Calculations on a neutral O vacancy (VO) (2-fold site) in HfSnSi2O8 (space group I-4m2) (36-atom cell, chemical potentials of the pure elements) with SevenNet-0+D3(BJ) (machine-learned potential) yield a defect formation energy of 6.02 eV.

Calculations on a neutral Ti-on-Ir antisite (TiIr) in TiIrO4 (space group Cmmm) (24-atom cell, chemical potentials of the pure elements) with GGA-PBEsol yield a defect formation energy of -6.74 eV.

With PET-OMat-S+D3(BJ) (machine-learned potential), we obtain for a neutral P vacancy (VP) in ordered InAs0.25P0.75 (space group P-43m) (32-atom cell, chemical potentials of the pure elements) a defect formation energy of 2.14 eV.

Calculations on neutral Li at an interstitial site (Li(i)) in YPaO4 (space group I41/amd) (24-atom cell, chemical potentials of the pure elements) with GGA-PBEsol yield a defect formation energy of 1.13 eV.